Simulation summary

Within revPBE, PdNi (#59) (collinear AFM, moments changing sign from one (010) plane to the next) is found to have a magnetic moment of 0.00 μB per atom.
Within PBE+U, CaNi4O6 (#63) is found to have a magnetic moment of 0.55 μB per atom.
Within r2SCAN meta-GGA, Mg2CrBiO6 (Cmcm) is found to have a magnetic moment of 0.10 μB per atom.
Within PBE+D3(BJ), MoAsF (#187) is found to have a magnetic moment of 0.12 μB per atom.
Within DFT (PBEsol), Mg2MnSe3 (#12) (ε_biax = -1% in the (100) plane) is found to have a magnetic moment of 0.00 μB per atom.
An ultrathin sheet of CoNiBr4 was studied in DFT (PBEsol), where its magnetic moment equals 0.82 μB per atom.
Within DFT-LDA, FeNbS4 (P-6m2) is found to have a magnetic moment of 0.19 μB per atom.
Within PBE+U, Eu2Re3Os (P63/mmc) is found to have a magnetic moment of 2.32 μB per atom.
VNbS4 (#187) was studied in optB86b-vdW (remark: doubtful), where its magnetic moment equals 0.16 μB per atom.
LiCaTiH6 (#216) (at the lattice parameters of LiSrTiH6) was studied in DFT (PBE), where its magnetic moment equals 0.11 μB per atom.
Within HSE06 hybrid DFT, alpha-MnS (Fm-3m) (remark: not the ground state) is found to have a magnetic moment of 2.50 μB per atom.
CdCoO2 (#166) (ε_biax = +3.6% in the (0001) plane) was studied in DFT (PBEsol), where its magnetic moment equals 0.76 μB per atom.
Within DFT (PBE), LiMg6MnO8 (P4/mmm) (+2% biaxial strain in the (100) plane) is found to have a magnetic moment of 0.25 μB per atom.
VCr2AlO6 (#146) (ε_biax = -1% in the (0001) plane) was studied in DFT (PBE) (remark: not the ground state), where its magnetic moment equals 0.80 μB per atom.
MnNiF4 (#65) (ε_biax = +2.25% in the (100) plane) was studied in DFT (PBEsol), where its magnetic moment equals 0.50 μB per atom.
Within mBJ, Cr2O3 (chromium(III) oxide) (#167) (at 10 GPa) is found to have a magnetic moment of 0.00 μB per atom.
ZrReS2Te2 (#187) was studied in DFT (PBE), where its magnetic moment equals 0.05 μB per atom.
Na2Ti3VO9 (#12) was studied in PBE+U, where its magnetic moment equals 0.07 μB per atom.
Within BLYP, L12 MnPt3 (#221) is found to have a magnetic moment of 1.08 μB per atom. Experimentally, it has a saturation moment per atom of 1.03 μB (Cu3Au type, 77 K).
CoCl2 (P-3m1) (on the lattice of CoBr2) was studied in DFT (PBEsol), where its magnetic moment equals 1.00 μB per atom.
L12 Fe3Pd was studied in r2SCAN meta-GGA, where its magnetic moment equals 2.30 μB per atom.
ReAu2Cl6 (#148) was studied in HSE06@PBE (remark: not the ground state), where its magnetic moment equals 0.33 μB per atom.
Within r2SCAN meta-GGA, RuCo (#156) is found to have a magnetic moment of 0.83 μB per atom.
Na4CuPdF8 (#2) (ε_biax = +1.6% in the (100) plane, all other strains zero) was studied in r2SCAN meta-GGA, where its magnetic moment equals 0.07 μB per atom.